Computed values

* InMe3 adsorbed on Ge(111), with one Cl on each top Ge atom, not dissociated, surface concentration 0.80E14 cm-2: RPBE-D3//r2SCAN+rVV10 (remark: not checked against measurements) E_slab+ads − E_slab − E_ads,free -0.41 eV
* Cl diffusion along the coherent interface of Ir(111) with Ru(0001), coincidence lattice with 1:1 surface cells, θ = 0°, ε(Ru) = 0.5%, 0.5%: r2SCAN (remark: this method missed its lab check; an idealized interface; the defect probably lies lower away from the interface) interstitial or interstitialcy Cl defect energy, with the most stable Cl state there as zero 3.15 eV
* amorphous In-Ga-O with In:Ga = 2:1, O atom (bonded to 2 In and 1 Ga; 1.75 Å from the defect) at interstitial H (charge -1; as a hydroxyl; nearest metals In at 2.5 Å, In at 2.7 Å, In at 2.7 Å, In at 2.7 Å and In at 2.8 Å): r2SCAN (remark: not checked against measurements; a learned potential made the glass; metals trap two of the electrons, and in HSE06 such forms are almost never as stable as charge +1; includes a lasting rearrangement of the glass; without the cell's charged background, about 0.2 eV higher per unit of positive charge; with the core hole its sign may differ) O 1s XPS binding energy shift (initial-state approximation) referenced to the mean of all O sites in the defect-free film 0.03 eV, initial-state ΔBE(O 1s) vs. the same atom without the defect 0.23 eV
* 4H-SiC, chlorine substitutional on carbon paired with a vanadium substitutional on silicon, 4H polytype, charge -1, spin 3/2, on the hexagonal site of C and the hexagonal site of Si, about Cs symmetry, nucleus: C with 4 Si at 1.87 to 1.90 Å, 3.3 Å from the atom with the most spin, mean of 2 alike: PBEsol on HSE06 geometries A_iso(¹³C) 5.16 MHz, dipolar ¹³C hyperfine coupling constant T (A∥ = a_iso + 2T) 1.05 MHz, N↑ − N↓ in the atom's Voronoi cell 0.029 electrons
* amorphous 2:3:1 indium-gallium-zinc oxide, Ga atom (neighbours O at 1.85, 1.86, 1.93 and 1.94 Å; H at 1.87 Å; nearest metal Zn at 2.86 Å; 1.87 Å from the defect) at interstitial H (charge -1; as H on metal; nearest metals Ga at 1.9 Å, In at 1.9 Å, Ga at 3.0 Å, Ga at 3.2 Å and Ga at 3.3 Å): r2SCAN (remark: not checked against measurements; a learned potential made the glass; usually not the lowest form at this charge; without the cell's charged background, about 0.2 eV higher per unit of positive charge; with the core hole its sign may differ) Ga 1s XPS binding energy shift (initial-state approximation) referenced to the mean of all Ga sites in the defect-free film 0.06 eV, initial-state ΔBE(Ga 1s) vs. the same atom without the defect -0.30 eV
* monoclinic ZrO₂ (space group P2₁/c), carbon substitutional on oxygen paired with a niobium substitutional on zirconium, charge +3, on the O site with 3 Zr at 2.05 to 2.16 Å, atom: O with 1 C at 1.49 Å, 1 Nb at 2.13 Å and 2 Zr at 2.36 to 2.51 Å, 1.5 Å from the defect: r2SCAN ΔSCF (remark: such values missed their lab check) ΔEB(O 1s) relative to the same site in the perfect lattice 2.21 eV, ΔEB(O 1s) relative to the perfect-crystal O site average 1.99 eV, O 1s BE shift due to initial-state effects, relative to the same lattice site in the pristine bulk 2.25 eV, screening contribution to the O 1s binding-energy shift with respect to the corresponding site in the pristine crystal -0.04 eV
* monoclinic Ga₂O₃, hafnium substitutional on gallium paired with a magnesium substitutional on gallium, charge +1, spin 1/2, on the Ga site with 6 O at a mean 2.00 Å and the Ga site with 6 O at a mean 2.00 Å, about C1 symmetry, nucleus: O with 3 Ga at 1.85 to 1.93 Å, 2.75 Å from the atom with the most spin: HSE06 isotropic ¹⁷O hyperfine constant A_iso -5.51 MHz, A_dip(¹⁷O) (A∥ = A_iso + 2A_dip) -6.28 MHz, CQ(¹⁷O) 6.64 MHz, electric field gradient asymmetry parameter 0.12, N↑ − N↓ in the atom's Voronoi cell 0.033 electrons, s-projected spin magnetization within the atom's PAW sphere 0.001 electrons
* reaction Al(CH3CH(CH2)CH3)2(Me-amd)* → Al(CH3CH(CH2)CH3)2* + Me-amd* on Al-terminated Ni2Al3(10-11), Me-amd: N,N'-dimethylacetamidinate: rev-vdW-DF2 (remark: this method puts whole depositions too far uphill) energy change of the surface reaction, each species adsorbed on its own -0.33 eV
* AlCl₄* → AlCl₃* + Cl* on Al/Ru-terminated RuAl(110): harmonic transition-state theory on RPBE//rev-vdW-DF2 log10 of the forward rate coefficient in s⁻¹ at 200 °C 9.0, log10 of the forward rate coefficient in s⁻¹ at 300 °C 9.6, log10 of the forward rate coefficient in s⁻¹ at 400 °C 10.0, log10 of the reverse rate constant in s⁻¹ at 300 °C, per site at unit coverages 6.0
* the aqueous cleavage of the Si-O bond of Si(OH)3-OAs(OH)2 (a cluster model of arsenic-doped oxide) by H2PO4⁻, 3 further explicit waters, etchant at 1 mol/L, associative path: PBE0-D3(BJ)/SMD//B3LYP-D4 (remark: this method missed its lab check; the change with temperature is unreliable) log10 of the Eyring rate constant per bond (s⁻¹) at 80 °C and 1 M etchant 3.9, log10 of the Eyring rate constant per bond (s⁻¹) at 160 °C and 1 M etchant 3.6
* the gas-phase protolysis Co(tmeda)Cl2 + H2O2 → Co(tmeda)(OOH)Cl + HCl, tmeda: tetramethylethylenediamine: collision-limit rate theory on PW6B95-D3(BJ)//ωB97X-D3(BJ) (remark: the same calculation in ωB97M-V missed its lab check on rates; no saddle was found, and the real rate may be far lower) upper bound on log10(k∞/cm³ molecule⁻¹ s⁻¹) at 100 °C -19.9, upper bound on log10(k∞/cm³ molecule⁻¹ s⁻¹) at 200 °C -17.7, upper bound on log10(k∞/cm³ molecule⁻¹ s⁻¹) at 300 °C -16.3, upper bound on log10(k∞/cm³ molecule⁻¹ s⁻¹) at 400 °C -15.3
* 2nd intermediate in Si-Ge cleavage with OH⁻(aq) as the etching species and the Si(GeH₃)(OH)₂-GeH₃ cluster standing in for SiGe, 1 further explicit water, etchant at 1 mol/L, associative path; at this point: with the bond broken and a new group on the center: B3LYP-D4/C-PCM distance between the central Si and the leaving Ge 4.128 angstrom
* gas-phase formation of TiBrF₃ and HF from TiF₄ and HBr by protonolysis: ωB97X-D3(BJ) d(H–F) of the new bond in the second product 0.93 angstrom, Mayer's bond order for the new hydrogen-fluorine bond in the second-listed product 0.97
* interstitial C at the NiAl(110)/N-terminated wurtzite AlN(0001̄) coincidence interface, solute coverage 1 atom per 0.93 nm², 8:11 coincidence cell, 12.4° rotation, AlN strained 3.7% and -2.7%: r2SCAN (remark: this method missed its lab check; an idealized interface, with no sites tried inside the AlN; the conductor would break within itself first) change in Griffith work of interfacial separation per solute atom (Rice-Wang, negative if embrittling), solute on the NiAl fracture surface 0.04 eV, ΔW_sep/A, solute on the NiAl fracture surface 0.01 J m⁻²
* cassiterite (SnO₂), fluorine substitutional on oxygen paired with a nitrogen substitutional on oxygen, charge +1, spin 1/2, about C2v symmetry, nucleus: O with 3 Sn at 2.05 to 2.09 Å, 2.9 Å from the atom with the most spin, mean of 4 alike: HSE06 smallest-magnitude principal value of the ¹⁷O hyperfine tensor 0.28 MHz, intermediate-magnitude principal value of the ¹⁷O hyperfine tensor 0.77 MHz, ¹⁷O principal hyperfine coupling constant (largest in magnitude) -7.84 MHz, core-polarization contribution to the ¹⁷O isotropic hyperfine coupling constant 1.83 MHz
* an extra W atom in porous organosilicate glass (SiCOH) with two methyl groups to three Si, charge +1, mean over cells: PBEsol on r2SCAN geometries (remark: not checked against measurements; the glass is a bond-switching model; a saddle is unconfirmed; an electronic state is unsure; a lower path may be missing) activation barrier for moving 10 Å from the ground-state site 2.46 eV
* reaction Hf(CH3)2Cp2* → Hf(CH3)2(Cp)* + (Cp)* on Hf/N-terminated HfN(100): optB88-vdW//rev-vdW-DF2 (remark: the same calculation in rev-vdW-DF2 missed its lab check; an adsorbed state has a lower form, perhaps behind a barrier; the saddle is mainly another motion than the bond's breaking) Ea from the adsorbed reactant 0.91 eV
* Si–N bond cleavage in Si(NHSiH₃)(NH₂)₂-NHSiH₃ (a silicon nitride cluster model) by HF₂⁻ with NH₄⁺ in aqueous solution, 1 M pre-complexed etchant, +3 explicit H2O, associative route, alternative to the lowest route found: ωB97M-V/SMD//B3LYP-D4 (remark: this method missed its lab check; ωB97M-V's Si-N barriers are far below those from measured etch rates) effective activation Gibbs energy at 25 °C (maximum rise above the lowest preceding minimum, reactants included) 54.0 kJ mol⁻¹
* amorphous In-Zn oxide (In:Zn = 1:5), Zn atom (bonded to 4 O at 1.93 to 2.09 Å), defect-free, quenched sample 4: LAK on r2SCAN geometries (remark: such values missed their lab check; a learned potential made the glass) nuclear quadrupole coupling constant C_Q of ⁶⁷Zn -25.5 MHz
* OH-functionalized Si(111) surface with one group bonded to each top-layer Si, band of the O-H stretch of OH bonded to Si (5 modes per cell) at the reacting site before the step O-H* + MoO2Cl2 → O-MoO2Cl* + HCl, slab model with a cell area of 1.2 nm²: rev-vdW-DF2 (remark: an idealized termination) ⟨d⟩ of the stretching bonds 0.976 angstrom
* Mg impurity in the Σ5 (001) twist GB of fcc Cu, Cu substitutional site, 1.1 Å off the boundary plane, 1 solute/0.64 nm²: r2SCAN (remark: this method missed its lab check) E_seg vs. substitutional solute in bulk Cu (E_seg < 0: segregation favored) -0.25 eV
* amorphous Ga-Zn-O with Ga:Zn = 1:5, O atom (bonded to 1 Ga and 3 Zn; 3.30 Å from the defect) at interstitial H (charge -1; as H on metal; nearest metals Zn at 1.6 Å, Ga at 2.6 Å, Zn at 2.7 Å, Zn at 3.0 Å and Ga at 3.0 Å): r2SCAN (remark: such values missed their lab check; a learned potential made the glass; usually not the lowest form at this charge; includes a lasting rearrangement of the glass) ¹⁷O C_Q 5.35 MHz, quadrupolar asymmetry parameter ηQ 0.37
* amorphous In2O3, O atom (neighbours In at 2.11 Å (which has 5 O), In at 2.14 Å (5 O), In at 2.33 Å (6 O), In at 2.39 Å (6 O); 2.53 Å from the defect) at an O vacancy (charge +2; the missing O was bonded to 3 In; nearest metals In at 2.3 Å, In at 2.3 Å, In at 2.6 Å, In at 3.0 Å and In at 3.5 Å): HSE06 ΔSCF on r2SCAN geometries (remark: not checked against measurements; a learned potential made the glass; includes a lasting rearrangement of the glass; without the cell's charged background, about 0.2 eV higher per unit of positive charge) O 1s core-level binding energy shift relative to the O average in the defect-free film 0.19 eV
* uncovered (100) face of Si₀.₅Ge₀.₅, reconstructed into asymmetric dimers with primitive (2×2) periodicity, N atom (bonded to 2 C and Si, and to Si of the surface) of intact adsorbed SiMe3(NMe2), adsorbed at a surface density of 0.82 × 10¹⁴ per cm²: HSE06 ΔSCF on r2SCAN+rVV10 geometries (remark: not checked against measurements; one random arrangement of the alloy) XPS chemical shift of N 1s with respect to N bonded to 2 C and one Si in gaseous (dimethylamino)trimethylsilane 1.58 eV
* amorphous 3:1:1 indium-gallium-zinc oxide, In atom (neighbours O at 2.06, 2.07, 2.12, 2.12 and 2.40 Å; nearest metal Ga at 3.17 Å; 3.98 Å from the defect) at an O vacancy with one H 2.4 Å away (charge 0; as H on metal; the missing O was bonded to 3 In and 1 Ga; the metals nearest to the vacant site are Ga at 1.6 Å, In at 2.3 Å, In at 2.5 Å, In at 3.6 Å and Ga at 3.8 Å): HSE06 on r2SCAN geometries (remark: a learned potential made the glass; it may ionize in a larger cell; this form is never the stable one in HSE06) s-projected atomic spin population (PAW sphere) 0.005 electrons, spin-up minus spin-down p occupancy of the atom's PAW sphere 0.003 electrons, local d spin magnetization in the PAW sphere 0.000 electrons
* amorphous HfAl2O5, reaction Al-O + H2 → Al-H + H-O of one molecule with one Al-O bond, at one 1.8 Å bond picked for a low transition state, with the attacked Al bonded to 4 O, and the leaving O to 3 Al at angles of 120° and 131° to the bond: r2SCAN on r2SCAN+rVV10 geometries (remark: barely checked against measurements; a learned potential made the glass; other bonds change too; probably about 0.2 eV too low, to judge by coupled cluster on molecules; the search is unsure in glasses with a metal) activation barrier ΔE‡ referenced to the molecule's most stable precursor state at the bond 0.19 eV
* beta-Si₃N₄, magnesium substitutional on silicon paired with hydrogen at an interstitial site, lowest-energy configuration for each charge state: r2SCAN (remark: the pair may not be bound; not checked against measurements) trace of the relaxation volume tensor for q = -3, EF at the VBM 14.7 Å³, V_rel (q = -3, EF = CBM) 7.8 Å³, slope of defect formation energy vs. (001) biaxial tensile strain, charge state -3, Fermi level at VBM -378 meV/%, rate of change of the formation energy with uniaxial-stress tensile strain along [100], q = -3, Fermi energy at the valence band edge, lowest value over orientations -159 meV/%, upper limit over orientations of the formation energy vs. tensile strain slope, uniaxial stress along [100], charge -3, Fermi energy at the valence band edge -44 meV/%
* wurtzite AlN, hafnium substitutional on aluminum paired with a scandium substitutional on aluminum, charge -1, spin 1, about Cs symmetry, nucleus: Al with 4 N at 1.88 to 1.90 Å, 5.39 Å from the atom with the most spin, mean of 2 alike: DD-PBE0 on HSE06 geometries (remark: the isotropic part lacks core polarization) isotropic ²⁷Al HFCC 4.76 MHz, axial part b of the aluminum-27 hyperfine interaction (A∥ = A_iso + 2b) 0.32 MHz
* adsorbate-free wurtzite-structure ZnO(101̄0), ordered monolayer of the phosphonic acid C11H26NO3P (R-PO(OH)2 → RPO3H* + H*, R = 11-aminoundecyl, H* on a surface anion), 3.98 molecules/nm², 2 per cell: rev-vdW-DF2 (remark: this kind of calculation missed its lab check; such changes were mostly too negative; a proton has passed between the heads, so the equation gives their average form) work function shift relative to the uncoated surface, from the vacuum potential step in the absence of band bending -0.87 eV
* the first intermediate in the aqueous cleavage of the Hf-O bond of Hf(OH)3-OTi(OH)3 (a cluster model of doped or mixed HfO2) by HF with H3O⁺, 3 further explicit waters, etchant at 1 mol/L, its parts already together, a path on which the metal first binds the new group; at this point: with the bond whole and a new group other than water on the metal: ωB97M-V/SMD//B3LYP-D4 Hf-O Wiberg bond order (bond to the leaving group) 0.56
* Co (space group P63/mmc), free-standing 1.19 nm thick (0001) film, 6 atomic layers, with 9.6 N atoms/nm² adsorbed in an ordered layer on the top face, 300 K, current along [1-100]: r2SCAN on rescaled PBEsol geometries (remark: not checked against measurements) ballistic conductance per unit width 13.4 G₀/nm, ballistic conductance per unit cross-sectional area 0.867 ×10¹⁵ S/m², specific ballistic conductance (G/A) divided by its bulk value 0.842, conductivity normalised by its bulk value at the same constant τ 0.598, relative contribution of the majority spin channel to the total ballistic conductance 50 %
* clean monoclinic HfO₂(1̄11) surface, band of the Mo-O stretch of O bonded to Hf and Mo (one mode per cell) at the reacting site after the step MoCl5 → MoCl4* + Cl*, slab model with a cell area of 1.3 nm²: PBEsol (remark: not checked against measurements; the product may have lower forms) IIR per cell (E ⊥ surface) 47 km/mol